Relaxed structures from a DFT study of CHC adsorbed on Sc/Si-terminated ScSi(010) (axes c < a < b)

They can include metastable forms and reference structures, such as a clean host or a free molecule. Learned potentials proposed many of the starting structures, and made any amorphous part.

A slab (C2HSc32Si32), relaxed in rev-vdW-DF2 with the first 32 atoms held:
67
Lattice="10.8048 0 0 -0.896 10.7675 0 0 0 25" pbc="T T F"
Sc 0.619 0.673 6
Sc 6.022 0.673 6
Sc 3.096 3.365 6
Sc 8.499 3.365 6
Sc 0.171 6.057 6
Sc 5.574 6.057 6
Sc 2.648 8.749 6
Sc 8.051 8.749 6
Si 3.321 0.673 6.562
Si 8.723 0.673 6.562
Si 0.395 3.365 6.562
Si 5.798 3.365 6.562
Si 2.873 6.057 6.562
Si 8.275 6.057 6.562
Si -0.053 8.749 6.562
Si 5.35 8.749 6.562
Si 4.559 2.019 8.182
Si 9.961 2.019 8.182
Si 1.634 4.711 8.182
Si 7.036 4.711 8.182
Si 4.111 7.403 8.182
Si 9.514 7.403 8.182
Si 1.186 10.095 8.182
Si 6.588 10.095 8.182
Sc 1.858 2.019 8.744
Sc 7.26 2.019 8.744
Sc 4.335 4.711 8.744
Sc 9.738 4.711 8.744
Sc 1.41 7.403 8.744
Sc 6.812 7.403 8.744
Sc 3.887 10.095 8.744
Sc 9.289 10.095 8.744
Sc 1.629 4.71 10.949
Sc 4.073 7.395 10.943
Sc 9.536 7.389 10.915
Sc 6.559 10.118 10.897
Sc 4.572 2.005 10.954
Sc 9.956 2.055 10.953
Sc 7.042 4.675 10.956
Sc 1.21 10.077 10.967
Si 6.744 7.336 11.416
Si 9.34 10.167 11.4
Si 1.861 2.01 11.507
Si 4.335 4.701 11.494
Si 9.727 4.719 11.547
Si 1.405 7.408 11.539
Si 3.889 10.076 11.538
Si 7.277 2.011 11.553
Si 8.028 8.772 12.688
Si 0.185 6.05 13.15
Si 0.623 0.668 13.155
Si 6.025 0.66 13.18
Si 3.102 3.356 13.17
Si 8.502 3.37 13.222
Si 5.581 6.054 13.166
Si 2.642 8.739 13.218
Sc 3.315 0.665 13.606
Sc 0.406 3.352 13.599
Sc 5.792 3.372 13.608
Sc 2.887 6.041 13.594
Sc 5.492 8.752 13.64
Sc 8.74 0.453 13.693
Sc -0.299 8.71 13.72
Sc 8.303 6.3 13.754
C 8.105 9.077 14.586
C 8.68 7.991 15.253
H 8.834 8.055 16.346

A slab (C2HSc32Si32), relaxed in rev-vdW-DF2 with the first 32 atoms held:
67
Lattice="10.8048 0 0 -0.896 10.7675 0 0 0 25" pbc="T T F"
Sc 0.619 0.673 6
Sc 6.022 0.673 6
Sc 3.096 3.365 6
Sc 8.499 3.365 6
Sc 0.171 6.057 6
Sc 5.574 6.057 6
Sc 2.648 8.749 6
Sc 8.051 8.749 6
Si 3.321 0.673 6.562
Si 8.723 0.673 6.562
Si 0.395 3.365 6.562
Si 5.798 3.365 6.562
Si 2.873 6.057 6.562
Si 8.275 6.057 6.562
Si -0.053 8.749 6.562
Si 5.35 8.749 6.562
Si 4.559 2.019 8.182
Si 9.961 2.019 8.182
Si 1.634 4.711 8.182
Si 7.036 4.711 8.182
Si 4.111 7.403 8.182
Si 9.514 7.403 8.182
Si 1.186 10.095 8.182
Si 6.588 10.095 8.182
Sc 1.858 2.019 8.744
Sc 7.26 2.019 8.744
Sc 4.335 4.711 8.744
Sc 9.738 4.711 8.744
Sc 1.41 7.403 8.744
Sc 6.812 7.403 8.744
Sc 3.887 10.095 8.744
Sc 9.289 10.095 8.744
Sc 4.547 2.031 10.923
Sc 1.634 4.711 10.938
Sc 7.037 4.711 10.94
Sc 9.526 7.392 10.923
Sc 1.186 10.095 10.94
Sc 6.59 10.096 10.945
Sc 9.952 2.009 10.954
Sc 4.122 7.415 10.953
Si 1.843 2.016 11.502
Si 7.256 2.021 11.495
Si 4.337 4.727 11.502
Si 9.736 4.696 11.502
Si 1.426 7.406 11.502
Si 6.818 7.403 11.499
Si 3.887 10.101 11.499
Si 9.291 10.091 11.495
Si 5.977 0.715 13.079
Si 8.097 8.708 13.079
Si 0.59 0.664 13.171
Si 8.492 3.336 13.171
Si 3.086 3.375 13.156
Si 0.183 6.048 13.156
Si 5.582 6.084 13.17
Si 2.675 8.759 13.17
Sc 3.307 0.687 13.573
Sc 0.387 3.356 13.587
Sc 5.784 3.379 13.573
Sc 8.29 6.045 13.574
Sc 2.882 6.067 13.588
Sc -0.038 8.736 13.573
Sc 8.641 0.585 13.736
Sc 5.442 8.849 13.737
C 6.492 9.993 15.448
C 7.176 10.736 16.176
H 8.585 0.526 16.938

A slab (C2HSc32Si32), relaxed in rev-vdW-DF2 with the first 32 atoms held:
67
Lattice="10.8048 0 0 -0.896 10.7675 0 0 0 25" pbc="T T F"
Sc 0.619 0.673 6
Sc 6.022 0.673 6
Sc 3.096 3.365 6
Sc 8.499 3.365 6
Sc 0.171 6.057 6
Sc 5.574 6.057 6
Sc 2.648 8.749 6
Sc 8.051 8.749 6
Si 3.321 0.673 6.562
Si 8.723 0.673 6.562
Si 0.395 3.365 6.562
Si 5.798 3.365 6.562
Si 2.873 6.057 6.562
Si 8.275 6.057 6.562
Si -0.053 8.749 6.562
Si 5.35 8.749 6.562
Si 4.559 2.019 8.182
Si 9.961 2.019 8.182
Si 1.634 4.711 8.182
Si 7.036 4.711 8.182
Si 4.111 7.403 8.182
Si 9.514 7.403 8.182
Si 1.186 10.095 8.182
Si 6.588 10.095 8.182
Sc 1.858 2.019 8.744
Sc 7.26 2.019 8.744
Sc 4.335 4.711 8.744
Sc 9.738 4.711 8.744
Sc 1.41 7.403 8.744
Sc 6.812 7.403 8.744
Sc 3.887 10.095 8.744
Sc 9.289 10.095 8.744
Sc 7.031 4.71 10.949
Sc 4.134 7.389 10.915
Sc 9.475 7.395 10.944
Sc 1.156 10.118 10.897
Sc 9.973 2.005 10.954
Sc 4.553 2.055 10.953
Sc 1.639 4.676 10.956
Sc 6.611 10.078 10.967
Si 1.341 7.336 11.415
Si 3.937 10.167 11.4
Si 7.263 2.01 11.507
Si 4.325 4.719 11.546
Si 9.737 4.701 11.494
Si 6.808 7.408 11.539
Si 9.291 10.076 11.539
Si 1.874 2.012 11.553
Si 2.624 8.772 12.688
Si 5.587 6.05 13.15
Si 0.622 0.661 13.179
Si 6.024 0.669 13.156
Si 3.099 3.37 13.222
Si 8.504 3.357 13.17
Si 0.178 6.055 13.165
Si 8.044 8.74 13.218
Sc 8.716 0.666 13.606
Sc 0.39 3.372 13.608
Sc 5.808 3.353 13.599
Sc 8.29 6.041 13.594
Sc 0.092 8.753 13.641
Sc 3.337 0.454 13.692
Sc 5.101 8.71 13.721
Sc 2.9 6.301 13.754
C 2.699 9.079 14.583
C 3.272 7.993 15.251
H 3.427 8.058 16.343

A slab (C2HSc32Si32), relaxed in rev-vdW-DF2 with the first 32 atoms held:
67
Lattice="10.8048 0 0 -0.896 10.7675 0 0 0 25" pbc="T T F"
Sc 0.619 0.673 6
Sc 6.022 0.673 6
Sc 3.096 3.365 6
Sc 8.499 3.365 6
Sc 0.171 6.057 6
Sc 5.574 6.057 6
Sc 2.648 8.749 6
Sc 8.051 8.749 6
Si 3.321 0.673 6.562
Si 8.723 0.673 6.562
Si 0.395 3.365 6.562
Si 5.798 3.365 6.562
Si 2.873 6.057 6.562
Si 8.275 6.057 6.562
Si -0.053 8.749 6.562
Si 5.35 8.749 6.562
Si 4.559 2.019 8.182
Si 9.961 2.019 8.182
Si 1.634 4.711 8.182
Si 7.036 4.711 8.182
Si 4.111 7.403 8.182
Si 9.514 7.403 8.182
Si 1.186 10.095 8.182
Si 6.588 10.095 8.182
Sc 1.858 2.019 8.744
Sc 7.26 2.019 8.744
Sc 4.335 4.711 8.744
Sc 9.738 4.711 8.744
Sc 1.41 7.403 8.744
Sc 6.812 7.403 8.744
Sc 3.887 10.095 8.744
Sc 9.289 10.095 8.744
Sc 4.557 2.025 10.946
Sc 9.94 2.017 10.935
Sc 1.635 4.708 10.939
Sc 7.03 4.712 10.946
Sc 4.114 7.402 10.939
Sc 9.536 7.404 10.936
Sc 1.187 10.072 10.936
Sc 6.588 10.116 10.935
Si 1.846 2.008 11.457
Si 7.244 2.033 11.533
Si 4.333 4.713 11.513
Si 9.736 4.71 11.51
Si 1.426 7.387 11.53
Si 6.822 7.415 11.457
Si 3.887 10.095 11.51
Si 9.29 10.094 11.483
Si 0.619 0.669 13.141
Si 3.045 3.316 13.082
Si 5.617 6.112 13.081
Si 8.054 8.749 13.141
Si 6.015 0.69 13.174
Si 8.481 3.369 13.174
Si 0.194 6.048 13.174
Si 2.659 8.726 13.174
Sc 3.308 0.669 13.578
Sc 8.734 0.662 13.574
Sc 0.393 3.349 13.575
Sc 8.277 6.07 13.578
Sc -0.061 8.755 13.576
Sc 5.365 8.752 13.575
Sc 5.699 3.456 13.779
Sc 2.985 5.952 13.762
C 4.198 4.838 15.291
C 5.022 4.081 15.91
H 5.367 3.766 16.889
